DFT results

crystal & space group & system & method & result \\
\hline
Th4CN3 & Pm-3m, cubic & - & DFT-r2SCAN & average volume per atom 17.8 A^3/atom \\
cubic perovskite SrVO3 & - & double counting: following, kelvin: 600 & r2SCAN+DMFT at 600 K, paramagnetic & charge gap of the paramagnetic DMFT solution 0.0 eV \\
ZnMo3O7 & R3 & - & r2SCANh & ε(0) 14.7 \\
CdZnSb3As & P41 & - & AMSET without the carriers' screening of phonons (r2SCAN's bands fitted to HSE06's, with spin-orbit coupling) & AMSET thermopower at n = 10¹⁹ cm⁻³ and T = 600 K -154 μV K⁻¹; electron POP scattering rate at 600 K (undoped crystal) 12.5 per ps; POP share of the total electron scattering rate at 600 K (pure crystal) 93 % \\